Simulation summary

formula  space group  case  method  remark  mean electron mass [electron masses]
orthorhombic Rb3TaS2Se2  #42  -  DFT (LDA)  -  0.99
orthorhombic Ga5PSb4  #44  -  DFT (r2SCAN)  -  0.04
tetragonal Ba3Lu2O6  #139  -  DFT (r2SCAN)  -  1.13
orthorhombic Al5P2AsSb2  #44  -  PBEsol+D3  -  0.33
monoclinic Al2Se5  #12  -  N12-SX  -  0.29
Cs6AgAuO2  P-6m2  -  vdW-DF-cx  -  0.45
monoclinic SnSe  #11  isolated sheet, 1 ML  DFT (PBEsol)  doubtful: the cells may differ in a second way, such as a distortion that only some of them made, so their differences needn't come from the stated change  0.10
monoclinic ScBiSe3  #11  -  DFT (PBEsol)  -  0.54
tetragonal BaSr3Bi2S  #107  -  AM05  -  0.07
Cd3Zn2Te5  Cm  -  r2SCAN+rVV10  -  0.09
Zn5SeTe4  I-4m2  -  DFT (r2SCAN)  -  0.12
triclinic Bi3Sb3Se4S2Te3  #1  -  HSE06+D3  -  0.15
In4Se3S  P2/m  -  DFT (LDA)  -  0.09
triclinic Cd5Hg3O8  #1  -  rev-vdW-DF2  -  2.21
orthorhombic Be4SO3  #74  -  DFT (r2SCAN)  -  0.55
rhombohedral HfSnPtSe6  #146  isolated sheet, 2L  rVV10  -  1.36
monoclinic BaSnS3  #12  -  DFT (PBEsol)  doubtful  0.32
rhombohedral MgPb3S2Se2  #166  -  AM05  -  0.24
triclinic Pb4STe3  #2  -  mBJ  doubtful  0.18
monoclinic WMo4S10  #8  isolated sheet, 2L  HSE06+D3(BJ)  -  0.37
monoclinic PbCuF4  #12  -  DFT (r2SCAN)  -  2.07
orthorhombic Cd8SeTe7  #25  -  DFT (LDA)  -  0.04
SnGeS3  P21/c  sheet, 2 layers  r2SCAN+rVV10  -  0.65
monoclinic InGa3P2As2  #8  -  DFT (PBEsol)  -  0.06
trigonal CsMgTlCl6  #149  -  DFT (PBEsol)  -  0.99
monoclinic LiTlHgTe2  #12  -  HISS  -  0.21
Tl5In3Zr2Te8  P1  -  DFT (r2SCAN)  -  0.47
tetragonal CaAgTeF  #129  -  DFT (r2SCAN)  -  0.26
Sc8Te9Se3  Pm  -  DFT (r2SCAN)  -  0.87
rhombohedral Mg3HgTeSe3  #160  -  DFT (PBEsol)  -  0.13
tetragonal LiO2Cl  #138  isolated sheet, 1 ML  rev-vdW-DF2  -  1.52
tetragonal BaCaTe4  #125  -  DFT (r2SCAN)  -  0.43